DFT results

r²SCAN+D3(BJ) predicts that Te3As4 [R-3m, no. 166] (-2.4% isotropic strain within the (0001) plane) has a (0001) out-of-plane strain of 4.208 %.